Computed values

- Sc6SeTe2 (space group No. 12): r²SCAN shear modulus 43 GPa, Young's modulus 108 GPa
- CaPb3Se4 (130) surface (space group No. 65): r2SCAN+rVV10 surface energy 0.51 J/m²
- GePt3Y (space group No. 99): r2SCAN+rVV10 shear modulus 56 GPa, Young's modulus 147 GPa
- CdCu2S2Se2Sn (space group No. 5): r2SCAN+rVV10 bulk modulus 69 GPa
- CdCu2SSnTe3 (space group No. 8): Boltzmann equation in r2SCAN+rVV10 share of the lattice thermal conductivity that is tunnelling between modes at 300 K by the Boltzmann equation in r2SCAN 1.82 %, ratio of the lattice thermal conductivity in r2SCAN with dispersion forces at 300 K in the best direction to that in the worst 1.34, lattice thermal conductivity in r2SCAN with dispersion forces at 300 K in the worst direction 3.30 W/(m K), mean width of the phonons, as a share of their frequency, in r2SCAN with dispersion forces at 300 K 2.1 %, mean lattice thermal conductivity at 300 K by the Boltzmann equation in r2SCAN 3.93 W/(m K)
- AsHS2 (100) surface (space group No. 9): r²SCAN surface energy 0.05 J/m²
- Ba4CaSr8 (space group No. 166): DFT-LDA formation energy 0.01 eV per atom
- BiCuTe2 (space group No. 156): r2SCAN+rVV10 formation energy -0.15 eV per atom [experiment: BiCuTe2 (phase not stated): formation enthalpy -0.159 eV/atom (298 K, EMF)]
- BiGa2P (space group No. 122): r²SCAN volume 25.3 Å³ per atom
- TiW3 (103) surface (space group No. 71): r²SCAN surface energy 3.42 J/m²
- MgZn2N2 (space group P-3m1): rev-vdW-DF2 volume 11.0 Å³ per atom
- MgTb2 (107) surface (space group No. 139): r²SCAN surface energy 1.02 J/m²